Computed values

Within ωB97X-D3(BJ), gaseous ReBr (name: rhenium monobromide) (remark: a ground state's spin is unsure) is found to have a rhenium–bromine distance of 2.489 Å. gaseous ReBr2⁻ (quintet, anion of: rhenium dibromide) was studied in ωB97X-D3(BJ), where its central atom–ligand distance d(Re–Br) equals 2.455 Å and its Br–Re–Br angle equals 180 degrees. Within ωB97X-D3(BJ), gaseous ReBr4⁻ (quintet, anion of: rhenium tetrabromide) is found to have a central atom–ligand distance d(Re–Br) of 2.469 Å, a smallest Br–Re–Br bond angle of 92 degrees and a largest Br–Re–Br bond angle of 161 degrees. Within ωB97X-D3(BJ), gaseous ReBr2 (name: rhenium dibromide) is found to have a central atom–ligand distance d(Re–Br) of 2.420 Å and a Br–Re–Br angle of 180 degrees.